First-principles data

Q: What does DFT-LDA give for Ru6TaTi (space group P4/mmm)?
A: The electronic density of states near the Fermi level (within about 0.4 eV) is 1.171 states/eV per atom.

Q: What does GGA-PBEsol give for neutral antisite Ir on the Ni sublattice (site 6 of 7) in GaNi14Ir (space group Amm2) (supercell size: 48 atoms, reference: pure elements)?
A: The energy of formation is 0.51 eV.

Q: What does GGA-PBEsol give for Ga substituting for Si in Gd2SiO5 (space group P21/c) (1 in 4)?
A: The total spin moment m_s of the cell is 55 Bohr magnetons and the maximum local spin moment is 6.871 Bohr magnetons.

Q: What does GGA-PBEsol give for ZnHg2BeSeTe3 (space group Pm)?
A: The Voigt–Reuss–Hill shear modulus is 20.44 GPa, the Young's modulus (Voigt–Reuss–Hill average) is 53.82 GPa, the Γ-point frequency of the computational cell's topmost phonon branch is 483.7 cm⁻¹, the enthalpy of mixing ΔH_mix from the Pmm2 end members Hg3ZnSeTe3 and Be3ZnSeTe3 is 14.07 meV/atom, the Poisson's ratio ν_H in the Hill approximation is 0.317 and the longitudinal wave velocity of the polycrystalline aggregate is 3.307 km s⁻¹.

Task: estimate the PET-MAD-S 1.6 (machine-learned potential) result for SnGeSe2Te2 (space group P1).
Answer: elastic Debye temperature θ_D 146.7 K

Task: estimate the r²SCAN result for AlGa5P4Sb2 (space group Cm).
Answer: mean atomic volume 23.0 Å³ per atom

Task: estimate the r²SCAN result for a Ni substitutional on Cu in chalcopyrite copper indium selenide (space group I-42d) (doped with 25% nickel).
Answer: length of lattice vector a 5.848 Å, cell parameter along the c axis 11.47 Å, average nearest-neighbor distance at the 4-coordinate dopant site 2.389 Å and ΔV_atom/V_atom -0.160 %

Q: What does MVS give for the Al4Ir2Mn(0001) surface (space group R-3m) (thickness t = 20.1 Å)?
A: The magnetic moment per atom is 0.46 Bohr magnetons per atom.

Task: estimate the DFT-LDA result for the GaPt2Fe(100) surface (space group I4/mmm) (thickness t = 7.8 Å).
Answer: magnetic moment per atom 0.81 Bohr magnetons per atom

Q: What does PBEsol+DMFT give for FeNi3 (space group P4/mmm)?
A: The largest persistent d-electron local moment in the paramagnet is 2.131 Bohr magnetons and the largest instantaneous d-shell moment m_inst is 2.542 Bohr magnetons.

Q: What does AM05 give for the Ni4Pt5Co(110) surface (space group P4/mmm) (thickness t = 3.8 Å)?
A: The magnetic moment per atom is 0.70 Bohr magnetons per atom.

Q: What does SOGGA give for the CrV11(010) surface (space group Cmmm) (thickness t = 6.3 Å)?
A: The electron work function is 4.87 eV.

Q: What does MS1 give for a sheet of SiTe (space group C2) (2 layers)?
A: The IP is 4.23 eV.

Q: What does DFT-LDA give for the CoFeLa2CGe2(010) surface (space group Cm) (thickness t = 8.0 Å)?
A: The electron work function is 4.00 eV.

Task: estimate the HSEsol result for ReMo4S9Te (space group Cm).
Answer: electronic density of states near the Fermi level (within about 0.4 eV) 0.257 states/eV per atom, spin polarization ratio near the Fermi energy 5.54 % and maximum local spin moment 0.528 Bohr magnetons

Q: What does GGA-PBEsol give for the Nb5S2(110) surface (space group I4/mmm) (thickness t = 7.1 Å)?
A: The electron work function is 4.20 eV.

Task: estimate the r²SCAN result for a Cu substitutional on Pt (8-fold site) in Ga6Pt4La (space group P-6m2) (1-in-12 replacement).
Answer: length of lattice vector a 7.349 Å, cell parameter along the c axis 4.052 Å, average nearest-neighbor distance at the 8-coordinate dopant site 2.626 Å and ΔV_atom/V_atom -0.409 %

Q: What does GGA-PBEsol give for a Ge substitutional on Al (next to 6 Al and 8 Ru) in Al4AuRu3 (space group Pmmm) (1-in-16 replacement)?
A: The ΔE_sub is 0.75 eV.

Task: estimate the GGA-PBEsol result for the (110) surface of FeRhPdZn (space group F-43m) (6.3 Å film).
Answer: electronic density of states near the Fermi level (within about 0.2 eV) 0.665 states/eV per atom, spin polarization ratio near the Fermi energy -51.85 % and maximum local spin moment 3.250 Bohr magnetons

Task: estimate the HSE result for the (311) surface of RuRh3 (space group Pm-3m) (9.1 Å film).
Answer: electron work function 4.83 eV

Task: estimate the HSE result for Ti2Mn2Co2SnGe (space group P-4m2).
Answer: calculated energy band gap 1.06 eV

Q: What does r2SCAN+D3(BJ)-ATM give for the Ag2AsS3(010) surface (space group Imm2) (thickness t = 22.8 Å)?
A: The electronic density of states near the Fermi level (within about 0.2 eV) is 0.362 states/eV per atom.

Q: What does r2SCAN+D3(BJ) give for a Ba substitutional on Y in tetragonal yttrium dicarbide (1-in-8 replacement)?
A: The ΔE_sub is 2.36 eV.

Q: What does r2SCAN-L give for Zn3YMg3 (space group P6_3/m) (remark: doubtful: it includes the strain energy of another functional's geometry)?
A: The formation enthalpy is -0.17 eV/atom.